{"compound": "WLuCa₂O₆", "space_group": "C2/m", "method": "r²SCAN", "electronic DOS in a window of about ±0.2 eV centered on the Fermi energy [states/eV per atom]": 0.450}
{"compound": "Ni₂Re", "space_group": "Cmcm", "method": "DFT-LDA", "electronic DOS in a window of about ±0.2 eV centered on the Fermi energy [states/eV per atom]": 0.733}
{"compound": "Sb₄AlNAs₄", "space_group": "I4̄", "system": "-0.5% strain applied along the [110] axis", "method": "r²SCAN", "electronic DOS in a window of about ±0.2 eV centered on the Fermi energy [states/eV per atom]": 0.073, "energy relative to the unstrained structure [meV per atom]": 0.078, "axial stress under uniaxial loading (tensile positive) [GPa]": -0.192}
{"compound": "PtTiTe₄", "space_group": "P3̄m1", "method": "r2SCAN+D3(BJ)", "electronic DOS in a window of about ±0.2 eV centered on the Fermi energy [states/eV per atom]": 0.408}
{"compound": "HgPb₂STe₂", "space_group": "P3̄m1", "method": "r²SCAN", "electronic DOS in a window of about ±0.2 eV centered on the Fermi energy [states/eV per atom]": 0.094}
{"compound": "Hf2WPd", "space_group": "P4/mmm", "system": "+4.5% uniaxial strain along [110], other dimensions held", "method": "GGA-PBEsol", "electronic DOS in a window of about ±0.2 eV centered on the Fermi energy [states/eV per atom]": 0.735, "avg. Fermi velocity vF [10⁵ m/s]": 4.024, "energy relative to the unstrained structure [meV per atom]": 29.39, "axial stress under uniaxial loading (tensile positive) [GPa]": 10.92}
{"compound": "AuScGe", "space_group": "P6₃mc", "system": "+0.5% strain applied along the [112̄0] axis", "method": "HSE", "electronic DOS in a window of about ±0.2 eV centered on the Fermi energy [states/eV per atom]": 0.213, "energy relative to the unstrained structure [meV per atom]": 0.195, "axial stress under uniaxial loading (tensile positive) [GPa]": 0.693}
{"compound": "SnCoGe", "space_group": "F-43m", "method": "r²SCAN", "electronic DOS in a window of about ±0.2 eV centered on the Fermi energy [states/eV per atom]": 0.494, "Hill shear modulus [GPa]": 35.61, "isotropic Young's modulus in the Voigt–Reuss–Hill (VRH) scheme [GPa]": 97.16, "elastic stiffness constant C11 [GPa]": 180.9, "elastic stiffness constant C12 [GPa]": 88.49, "elastic stiffness constant C44 [GPa]": 29.90}
{"compound": "NbZrAs", "space_group": "P4/nmm", "method": "HSE", "electronic DOS in a window of about ±0.2 eV centered on the Fermi energy [states/eV per atom]": 0.469}
{"compound": "PtScMg", "space_group": "Cmcm", "system": "(001) in-plane biaxial strain of -4.5%, no out-of-plane cell relaxation", "method": "DFT-LDA", "electronic DOS in a window of about ±0.2 eV centered on the Fermi energy [states/eV per atom]": 0.614}
{"compound": "AlLaSi", "space_group": "P6̄m2", "system": "at the lattice parameters of LaAlGe", "method": "DFT-LDA", "electronic DOS in a window of about ±0.2 eV centered on the Fermi energy [states/eV per atom]": 0.163}
{"compound": "TaIrRhIn", "space_group": "I-4m2", "method": "r²SCAN", "electronic DOS in a window of about ±0.2 eV centered on the Fermi energy [states/eV per atom]": 0.350, "avg. Fermi velocity vF [10⁵ m/s]": 2.813, "free-carrier plasma energy averaged over all directions [eV]": 2.213, "ħω_p,c [eV]": 3.303, "direction-averaged ρλ [10⁻¹⁶ Ω m²]": 42.77, "in-plane ρ0 × λ (⊥ c) [10⁻¹⁶ Ω m²]": 83.34}